The reaction N-H* + AlMeCl2 → N-AlCl2* + CH4 (first ligand exchange) on β-Si3N4(0001) with 6.0 NH2 and 6.0 NH per nm² (1.50 nm² cell) was studied in r2SCAN+rVV10, where its post-reaction bond distance R(Al-N) of the newly formed bond equals 1.74 Å.